* C14H10N6O4Zn (space group Cc): r2SCAN+rVV10 ΔHf -0.22 eV atom⁻¹
* V6MoCr3 (space group P21/m): r2SCAN ΔHf 0.00 eV atom⁻¹
* KC2O2N5 (space group P-1): r2SCAN ΔHf -0.02 eV atom⁻¹
* LuCuSb2 (space group P4/nmm): r2SCAN ΔHf -0.57 eV atom⁻¹